First-principles data

* the gas-phase reaction GeMe2F2 → GeMeF2 + Me: PBE0-D3(BJ) length of the Ge-C bond to the dissociating ligand before dissociation 1.919 Å, total Wiberg-Mayer bond order to the dissociating ligand 0.90, relaxed force constant of the cleaved bond, before cleavage 283 N/m, Q$_{Bader}$(L), L = leaving ligand, reactant geometry -0.32 e, non-ZPE-corrected dissociation energy to fragments in their unrelaxed geometries 382 kJ/mol
* gas-phase reaction IrCp(C4H6) → IrCp + butadiene, C4H6: butadiene: ωB97M(2)//PBE0-D3(BJ) (remark: not checked against measurements) bond dissociation energy at 298 K (as an enthalpy) 492.3 kJ/mol
* H$_3$O⁺-assisted hydrolytic Si–C bond rupture in aqueous medium (Si(OH)$_3$-CH$_2$SiH$_3$ cluster for SiC or SiCO), with 6 extra water molecules treated explicitly, 1 mol L⁻¹ etchant, direct pathway involving no adduct: PBE0-D3(BJ)/SMD//B3LYP-D4 (remark: this method missed its lab check; the change with temperature is unreliable; probably too high, as the hydronium must stay beside the bond) log10 of the reaction rate per bond in 1/s from the Eyring equation at 80 °C with 1 M etchant -10.6, log10 of the reaction rate per bond in 1/s from the Eyring equation at 160 °C with 1 M etchant -8.0
* wurtzite ZnO [P63mc], vacancy of O next to a vacancy of Zn, charge +2, spin 1, about Cs symmetry, nucleus: O with 4 Zn at 1.95 to 1.98 Å, 3.04 Å from the atom with the most spin, mean of 2 alike, the higher in isotropic coupling's size of 2 such: r²SCAN on HSE06 geometries (remark: in a test radical the isotropic part was over 25% off the all-electron value) ¹⁷O isotropic hyperfine coupling constant -2.57 MHz, ¹⁷O dipolar hyperfine coupling T (A∥ = a$_{iso}$ + 2T) -3.84 MHz
* monoclinic zirconia, chlorine substitutional on oxygen next to an oxygen vacancy ($\mathrm{Cl_{O}}$–$\mathrm{V_{O}}$), charge -2, spin 1/2, on the O site with 4 Zr at a mean 2.21 Å and the O site with 3 Zr at a mean 2.09 Å, about C1 symmetry, nucleus: Zr with 5 O at 2.13 to 2.45 Å and 1 Cl at 2.41 Å, 3.19 Å from the atom with the most spin: r²SCAN on HSE06 geometries net unpaired spin inside the atomic Voronoi polyhedron 0.207 electrons
* amorphous phase of In-Ga-Zn-O with 3:1:2 cation stoichiometry, Zn atom (bonded to 4 O at 1.91 to 2.09 Å), pristine structure from quench run 7: LAK on r²SCAN geometries (remark: such values missed their lab check; a learned potential made the glass; the sign means little, as η is near 1) ⁶⁷Zn quadrupole coupling constant (C_Q) 22.8 MHz
* V_N–Ga_B pair in isolated 1L h-BN: rev-vdW-DF2 (remark: not checked against measurements) formation energy when neutral (from solid Ga, α-B and N2 gas) 8.18 eV
* amorphous SiO2 with one OH group to six Si (modelled as Si36O75H6), reaction Si-OH + H2 → Si-H + H2O of one molecule with one Si-OH bond, at one 1.62 Å bond picked for a low transition state, with the attacked Si bonded to 4 O, and the leaving O to 1 H and 1 Si at an angle of 114° to the bond, at the transition state: r²SCAN+rVV10 (remark: the glass is a bond-switching model; the highest of 2 saddles) imaginary vibrational frequency with the remaining glass atoms frozen 1174 cm⁻¹, distance between the attacked Si and the leaving O 1.77 Å, d(Si–H) between the attacked atom and the attacking atom from the molecule 1.72 Å, distance between the attacking H of the molecule and the transferred H 1.14 Å, internuclear distance r from the migrating H to the leaving-group O 1.13 Å
* amorphous InGaZnO4 of low density (4.75 g/cm³), In atom (bonded to 6 O at 2.08 to 2.39 Å), defect-free, quenched sample 2: HSE06 on r²SCAN geometries (remark: such values missed their lab check, which had only other elements; a learned potential made the glass; the sign means little, as η is near 1) ¹¹⁵In NQCC (C_Q) 311 MHz
* the gas-phase reaction Ti(NEtMe)4 → Ti(NHMe)(NEtMe)3 + C2H4: ωB97M-V//PBE0-D3(BJ) (remark: not checked against measurements) ΔH_298K for the reaction 80.5 kJ/mol, Gibbs free energy change of the reaction at 298 K and 1 bar 31 kJ/mol, Gibbs free energy change of the reaction at 500 K and 1 bar -4 kJ/mol, Gibbs free energy change of the reaction at 700 K and 1 bar -40 kJ/mol
* gas-phase dissociative ionization e⁻ + AsH2(OtBu) → AsH2⁺ + OtBu + 2 e⁻: CCSD(T)//ωB97X-D3(BJ) (remark: not checked against measurements) reaction threshold energy from thermochemistry at 0 K 12.21 eV
* Ca/h-BN (one Ca atom, pristine unsupported monolayer): rev-vdW-DF2 on r²SCAN+rVV10 geometries (remark: not checked against measurements) penetration barrier through the sheet from the landing site 7.70 eV
* a free-standing (-111) film of 6 cation layers cut from monoclinic (P21/c) HfO2, bare, doped with 2 Gd for Hf and 1 O vacancy per 44 Å² cell, dopants in the middle layers: r²SCAN+rVV10 (remark: not checked against measurements) mean effective co-ordination number of gadolinium 6.45, mean Gd bond distance 2.286 Å, mean net atomic charge of Gd from Bader analysis 2.11 e, minimum distance between gadolinium atoms 3.58 Å, distance from the O vacancy to the nearest Gd atom 1.88 Å, average bond vector change in regions remote from the dopants 0.06 Å
* atomic Cl adsorbed on Ge(100)-(2×1), with one Cl on each dimer atom, surface coverage 0.78 /nm²: r²SCAN+rVV10 (remark: a self-trapped state could be lower; the gap nearly closes, so it's sensitive to the cell and method; a bond of the surface opens) min. d(Cl–Ge), adsorbate Cl to surface Ge 2.15 Å
* amorphous indium gallium zinc oxide (In:Ga:Zn = 1:4:1 in atomic ratio) with interstitial fluorine, fluoride site at q = -1, bond lengths F–Ga 2.07 and 2.24 Å, F–In 2.35 Å, E$_F$ at the CBM, relative to ½F$_2$: HSE06 (relaxed in HSE06) (remark: a learned potential made the glass; not checked against measurements; one site in one model) defect formation energy, q = -1 -3.08 eV
* clean Ru(0001) surface, surface Ru atom (bonded to H and 9 Ru; level with the adsorbate-free surface's top heavy atom; one of 2 alike) beside reacted PhSH (split into C6H5S (on Ru) and H (on Ru)), at a coverage of 0.99/nm²: RPBE ΔSCF on r²SCAN+rVV10 geometries (remark: its lab check passed, but had no case like this; other products may be lower) binding energy E$_b$ of the ruthenium 3d5/2 level with respect to the Fermi energy after calibration to one experimental line 279.60 eV, ΔE$_B$(Ru 3d5/2) relative to the substrate line -0.40 eV
* zinc-blende indium arsenide [F$\bar{4}$3m], phosphorus substitutional on arsenic ($\mathrm{P_{As}}$), electrically neutral, 1x10^20 defects/cc: r²SCAN + T-matrix and Boltzmann transport (remark: this method missed its lab check; the host's gap nearly or wholly closes in this functional) average mass-only phonon-defect scattering rate at 0.5 THz 0.0089 ns⁻¹, average mass-only phonon-defect scattering rate at 1 THz 0.20 ns⁻¹, average mass-only phonon-defect scattering rate at 1.5 THz 2.5 ns⁻¹, average mass-only phonon-defect scattering rate at 2 THz 3.8 ns⁻¹
* ABC-type thermal ALD of Rh on Rh(111) (A = RhH(CO)$_4$, B = NH$_3$, C = H$_2$), doses: 10 Pa for 2 s then 100 Pa for 10 s then 100 Pa for 10 s, with 5 s purges: a mean-field microkinetic model on optB88-vdW//rev-vdW-DF2 (worse than guessing on published processes) (remark: this model missed its lab check; the model has no sink for the precursor's carbon, so any that stays limits growth; unlimited, CVD-like growth from an endless supply of gas, with solid C favoured) net Rh atom uptake per ALD cycle at 100 °C 24 atoms/nm², net Rh atom uptake per ALD cycle at 200 °C 16000 atoms/nm²
* Si [Fd-3m], interstitial Fe at the 90° Shockley partial, Burgers vector 1/6⟨112⟩, line along ⟨110⟩, glide plane (111), core structure: glide set, with the double-period reconstruction, one defect per 15.4 Å of line: HSE06 on r²SCAN geometries (remark: the same calculation in r2SCAN missed its lab check) defect–dislocation binding energy at E$_F$ = E$_V$ + 0.09 eV, positive for attraction 0.16 eV, defect–dislocation binding energy at E$_F$ = E$_V$ + 0.97 eV, positive for attraction 0.18 eV
* hydroxylated α-Al2O3(0001), with 15.3 bridging OH per nm², C atom (in C6H16HfN2; bonded to 2 H, N and C; C-N 1.45 Å, C-C 1.52 Å) of the adsorbed product of the step O-H* + O-Hf(NEtMe)3* → (O)2Hf(NEtMe)2* + HNEtMe (earlier: Hf(NEtMe)4 binds at O-H and loses NEtMe as HNEtMe), coverage 0.73 per nm²: HSE06 ΔSCF on r²SCAN+rVV10 geometries (remark: its lab check passed, but had no case like this; the product may have lower forms) C 1s core-electron binding energy (CEBE) from the adsorbate-free substrate's vacuum level on a scale anchored to one measured line 289.70 eV
* P42/nmc-phase ZrO$_2$ whose cation sites are 6.25% Er and whose O sites are 1.56% vacant, the vacancies compensating the dopant, in-plane lattice fixed to the polar phase's (001) plane at 0% biaxial strain, most stable orientation of this phase, one Zr$_{30}$Er$_2$O$_{63}$ special quasirandom structure: r²SCAN+rVV10 average QTAIM atomic charge of Er 2.23 e, average QTAIM atomic charge of Zr 2.69 e, average QTAIM atomic charge of O -1.35 e
* ZrO$_2$ (polar orthorhombic, No. 29) doped with In and Ta on 12.5% and 12.5% of the cation sites respectively, zero stress, single Zr$_{24}$In$_4$Ta$_4$O$_{64}$ SQS cell, homogeneous polarization switching with polar and spacer layers interchanged: DFT (PBEsol) (remark: not checked against measurements) energy of the switched state referenced to the as-built state, dopants staying on the same sites 0.1 meV per formula unit, P$_s$ along c (ΔP/2) 53.5 μC cm⁻²
* HfCp(NMe2)3 adsorbed on bare bixbyite Y2O3(111), coverage 0.52 per nm², intact: r²SCAN+rVV10 (remark: not checked against measurements) adsorption energy (negative if bound) -2.87 eV
* hydroxylated monoclinic HfO$_2$($\bar{1}$11) (2.3 terminal OH and 2.3 bridging OH per nm²) with adsorbed HCl, non-dissociative adsorption, θ = 0.76 nm⁻²: r²SCAN+rVV10 (remark: not checked against measurements; at best metastable, as a reacted form is lower in r2SCAN+rVV10) adsorption energy (negative if bound) -0.61 eV